Simulation summary

We ran r2SCAN+rVV10 on Sn-doped t-HfO2 (P42/nmc) with 3.12% cation substitution and 1.56% of O sites vacant, the vacancies left uncompensated (fully relaxed Hf31SnO63 supercell, one special quasi-random structure) (remark: the cell is held, and may deform if free) and found that its effective polar phonon frequency ω_eff is 129 cm^-1.
When polar Pca2₁ HfO2 with cation-site fractions of 3.12% Al and 3.12% Ta (fully relaxed Hf30AlTaO64 supercell, one special quasi-random structure) is calculated with DFT-HSE06 (remark: not checked against measurements), the unit-cell dimension a is 5.247 angstrom, the lattice constant b is 5.016 angstrom and the lattice parameter c is 5.050 angstrom.
When interstitial C near the interface of SiO2 on 4H-SiC(11-20) (4.7 Å into the amorphous SiO2 from interface 1, bonded to 2 O + 1 Si at charge +2, bonded to 1 O + 2 Si at charge -2, Fermi level at the VBM of 4H-SiC, against graphite) is calculated with HISS (remark: one site in one model; not converged with the cell's size; not checked against measurements), the ΔEf, charge state -1 is 7.52 eV and the ΔEf, charge state -2 is 11.66 eV.
We ran PBEsol on r2SCAN geometries on copper diffusing by the vacancy mechanism in titanium diboride [P6/mmm] (on the Ti sublattice, in a pair with one Ti vacancy) (remark: the same calculation in r2SCAN missed its lab check; may not be converged with the cell's size; an upper bound) and found that its activation energy of diffusion at a fixed vacancy concentration is 4.99 eV.
We ran HSE06 on r2SCAN geometries on InP (F-43m) with Si on 3.7% of the P sites (7.3×10²⁰ cm⁻³) (periodic array of neutral dopants, at the undoped r2SCAN+rVV10 lattice, no spin-orbit coupling) (remark: this method missed its lab check) and found that its calculated doped-minus-undoped band gap difference using the host-like band edges is -0.153 eV.
When the reaction aniline → NHPh* + H* (dissociative adsorption) on clean Cu(111) (0.88 nm² simulation cell) is calculated with transition-state theory on RPBE//r2SCAN+rVV10 (remark: r2SCAN+rVV10 missed its lab check on barriers), the log10 of the gas-surface reaction rate in s⁻¹ per free site at a reactant gas pressure of 1 Torr and 100 °C is -28.5, the log10 of the gas-surface reaction rate in s⁻¹ per free site at a reactant gas pressure of 1 Torr and 200 °C is -22.4, the log10 of the gas-surface reaction rate in s⁻¹ per free site at a reactant gas pressure of 1 Torr and 300 °C is -18.4 and the log10 of the gas-surface reaction rate in s⁻¹ per free site at a reactant gas pressure of 1 Torr and 400 °C is -15.6.
When N on As's site next to a vacancy of Ga in zinc-blende GaAs [F-43m] (charge -2, spin 1/2, about C1 symmetry, nucleus: As with 3 Ga at 2.44 to 2.47 Å, with the most spin) is calculated with DD-PBE0 on HSE06 geometries (remark: the isotropic part lacks core polarization), the A_iso(⁷⁵As) is 347 MHz and the axial hyperfine interaction parameter b for ⁷⁵As (where A∥ = a + 2b) is 88.3 MHz.
When Zr on Mg's site in MgO [Fm-3m] (charge +2, no free-carrier scattering, 1e20 defects/cm³) is calculated with r2SCAN + T-matrix and Boltzmann transport (remark: this method missed its lab check on dopants that give free carriers; the defect's scattering is probably a little low), the κph at T = 200 K is 57.5 W/m-K, the κph at T = 400 K is 30.3 W/m-K and the κph at T = 600 K is 20.3 W/m-K.
We ran DFT-PBEsol on the antipolar Pbca phase of ZrO2 with Co substituted on 6.25% of the cation sites and 3.12% of the O sites vacant for charge compensation (fully relaxed Zr30Co2O62 supercell, one special quasi-random structure) (remark: not checked against measurements) and found that its ΔE vs. Pca2_1 is -7.5 meV per formula unit.
When polar Pca2₁ ZrO2 with cation-site fractions of 12.5% In and 12.5% Nb (zero stress, single Zr24In4Nb4O64 SQS cell, homogeneous polarization switching with polar and spacer layers interchanged) is calculated with HSE06 on r2SCAN+rVV10 geometries (remark: not checked against measurements), the ΔEsw (switching barrier) is 32.7 meV per formula unit.
We ran r2SCAN with semicore states on an In atom (bonded to 5 O at 2.07 to 2.23 Å) in a-InGaZnO (In:Ga:Zn = 4:2:3) (sample 1, generated by quenching, no defect introduced) (remark: such values missed their lab check, which had only other elements; a learned potential made the glass) and found that its ¹¹⁵In NQCC (C_Q) is 204 MHz.
We ran PBE0-D3(BJ) on r2SCAN+rVV10 geometries on one HCl molecule in phosphorus-doped oxide (PSG) with 1 P per 8 Si (Si32P4O74 cell) (remark: not checked against measurements; the glass is a bond-switching model; for the intact gas, which may also react with the glass; in some cells a lower path may be missing) and found that its median permeation barrier over 5 cells (highest point on the lowest-barrier path through the glass, relative to the free gas) is 1.13 eV and its activation energy for diffusion, from the most stable site to the top of the easiest path through the glass (median of 5 cells) is 1.58 eV.
We ran LDA on r2SCAN+rVV10 geometries on 180° domain wall on (010) in ferroelectric orthorhombic Pca2_1 Hf0.5Zr0.5O2 with La substituted for Hf at the wall (with the tetragonal pattern kept and the polar layers in register, cations ordered in planes that alternate along c, at -2% biaxial strain across the polar axis, charge -1, defect at (0, 0, 0) of the non-polar parent's cell, one defect per 53 Å² of wall, wall moving with oxygen staying in its cation tetrahedron) (remark: not checked against measurements; the periodic cell distorts the wall's potential step; a lower state, in which the wall leaves or distant rows reverse, isn't counted; corrected for a drift in the clean cell's energy; uncorrected for its images' field, which can attract the wall) and found that its ΔE‡ of the domain-wall step through the defect, easier direction is 0.287 eV and its barrier to the wall stepping through the defect in the less favourable direction is 0.318 eV.
We ran B2GP-PLYP-D3(BJ)//ωB97X-D3(BJ) on the gas-phase dissociative ionization e⁻ + Se(OMe) → Se⁺ + OCH3 + 2 e⁻ (remark: not checked against measurements) and found that its Eth (thermochemical, 0 K) is 11.99 eV.
We ran rev-vdW-DF2//r2SCAN+rVV10 on dicarbonyl(cyclopentadienyl)(ethyl)ruthenium adsorbed on Si(100)-(2×1):H with one H per dimer atom (1.18 nm² periodic slab model) (remark: not checked against measurements) and found that its molecular adsorption energy, E(surface + molecule) − E(surface) − E(molecule) is -0.48 eV.
When the gas-phase reaction SeH(OH) → SeH + OH is calculated with ωB97M-V//PBE0-D3(BJ) (remark: not checked against measurements), the bond dissociation enthalpy at 298 K is 253.9 kJ mol⁻¹, the Gibbs energy change on reaction at 298 K and 1 bar is 216 kJ mol⁻¹, the Gibbs energy change on reaction at 500 K and 1 bar is 191 kJ mol⁻¹ and the Gibbs energy change on reaction at 700 K and 1 bar is 164 kJ mol⁻¹.
We ran ωB97M-V//r2SCAN+rVV10 on WCl5 adsorbed on hydroxylated wurtzite ZnO(10-10), with 3.0 terminal OH, 3.0 bridging OH and 3.0 H2O per nm² (coverage 0.75 per nm², intact) (remark: not checked against measurements; a bond of the surface opens) and found that its Ead (negative values indicate attraction to the surface) is -3.26 eV.
We ran PBEsol on HSE06 geometries on arsenic incorporated on the hafnium sublattice (As_Hf) in monoclinic hafnium(IV) oxide (charge 0, spin 1/2, about C1 symmetry, nucleus: As with 3 O at 1.79 to 1.81 Å, part of the defect and with the most spin) (remark: this charge is never the stable one; the isotropic part lacks core polarization; in a test radical the isotropic part was over 25% off the all-electron value) and found that its A_iso(⁷⁵As) is 4398 MHz and its axial hyperfine interaction parameter b for ⁷⁵As (where A∥ = a + 2b) is 66.4 MHz.
We ran ωB97M-V/SMD//B3LYP-D4 with 12 explicit outer waters on the ligand substitution [Ni(H2O)6]²⁺ + C4H13N3 ⇄ [Ni(C4H13N3)(H2O)3]²⁺ + 3 H2O in aqueous medium (ligand, in any protonation state: diethylenetriamine) (remark: this method missed its lab check; the method's mean absolute error on like measurements is 1.8 log units) and found that its log10 of the complex formation constant at 25 °C is 15.6 and its ΔrG⦵(25 °C) is -88.9 kJ mol⁻¹.
When N on O's site next to N on O's site in InGaZnO4 [P2/m] (Ga and Zn ordered in rows, charge +3, spin 1/2, on the O site with 2 Ga and 2 Zn at a mean 1.99 Å and the O site with 1 Ga and 3 In at a mean 2.15 Å, about Cs symmetry, nucleus: In with 5 O at 2.09 to 2.19 Å, 2.96 Å from the atom with the most spin, mean of 2 alike) is calculated with DD-PBE0 on HSE06 geometries (remark: the isotropic part lacks core polarization), the isotropic hyperfine coupling constant a_iso for ¹¹⁵In is 6.40 MHz and the axial component of the ¹¹⁵In hyperfine tensor, (A∥ − a_iso)/2 is 2.17 MHz.
When the I3 (T2) stacking fault on (0001) in Zr [P63/mmc] is calculated with RPBE on r2SCAN geometries (remark: not checked against measurements), the planar fault energy is 323 mJ/m².
When the reaction [C2H3O2]* + Mo(NtBu)2(NMe2)2 → NMe2* + [C2H3O2]Mo(NtBu)2(NMe2) (Mo(NtBu)2(NMe2)2 = bis(tert-butylimido)bis(dimethylamido)molybdenum) at a full inhibitor layer of acetic acid (bound by AcOH + NH2* → C2H3O2* + NH3; 4.3 per nm²), less one molecule per cell, on amorphous Si3N4 with 4.3 NH2 and 4.3 NH per nm² (1.16 nm² cell) is calculated with optB88-vdW//r2SCAN+rVV10 (remark: not checked against measurements; its edge-sharing tetrahedra may be unusually reactive; one patch of a glass that a learned potential made; the slab has a lower form), the adsorbed-product state energy with respect to the isolated reactants is -1.27 eV and the reaction energy between isolated reactants and isolated products is -0.31 eV.
We ran ωB97M-V/SMD//B3LYP-D4 on Si-O bond cleavage in Si(OH)3-OH by HCl in aqueous solution (1 M pre-complexed etchant, +3 explicit H2O, associative route) (remark: this method missed its lab check; the change with temperature is unreliable) and found that its maximum Gibbs energy rise from the reactants or any minimum to a later transition state at 80 °C is 80.7 kJ mol⁻¹ and its log10 of the per-bond transition state theory rate in s⁻¹ at 80 °C with 1 M preformed etchant complex is 0.9.
We ran rev-vdW-DF2 on splitting of chemisorbed PH3 into adsorbed PH2 and a hydrogen adatom on Si-terminated MoSi2(112) with the tetragonal structure (remark: not checked against measurements) and found that its reaction energy relative to isolated adsorbed species, without coadsorbate interactions is -0.83 eV.